Simulation summary

Ru3Co2Ni in P3m1 | r²SCAN | D(E) averaged from about 0.4 eV below to about 0.4 eV above EF 0.869 states/eV per atom | near-EF spin polarization -33.20 % | highest spin magnetic moment among all atomic sites 1.943 μ_B
MgLa2C2 in I4/mmm, tetragonal | r²SCAN | D(E) averaged from about 0.4 eV below to about 0.4 eV above EF 0.639 states/eV per atom
Sc2Pt2Pd2ZnCd in P-4m2, tetragonal, superlattice with a 2 + 2 repeat | r²SCAN | D(E) averaged from about 0.4 eV below to about 0.4 eV above EF 0.415 states/eV per atom
La2Rh2B2CN in P4mm, tetragonal, superlattice with a 1 + 1 repeat | vdW-DF-cx | D(E) averaged from about 0.4 eV below to about 0.4 eV above EF 0.358 states/eV per atom